First-principles data

At the r²SCAN level, N_O-H complex near the a-Al<sub>2</sub>O<sub>3</sub>/a-In<sub>3</sub>GaZn<sub>2</sub>O<sub>8</sub> interface (0.1 Å into the a-In<sub>3</sub>GaZn<sub>2</sub>O<sub>8</sub> from interface 1) (remark: one site in one model; not checked against measurements) shows a binding energy relative to interstitial H 5.3 Å into amorphous In<sub>3</sub>GaZn<sub>2</sub>O<sub>8</sub>, bound positive, Fermi level at the amorphous In<sub>3</sub>GaZn<sub>2</sub>O<sub>8</sub> conduction band edge of 0.26 eV.